Computed values

Q: What does HSEsol give for Ga4AsSb3 (P-4m2)?
A: The calculated largest energy gap near the Fermi level is 0.590 eV and the calculated electronic gap between occupied and empty levels is 0.590 eV.
When GaAs0.25Sb0.75 (alloy, F-43m) is measured, the band gap is 0.68 eV (polycrystal, 300 K, optical).

Q: What does DFT-HSE06 give for TaCoCuAl (F-43m)?
A: The calculated largest energy gap near the Fermi level is 0.459 eV and the calculated electronic gap between occupied and empty levels is 0.459 eV.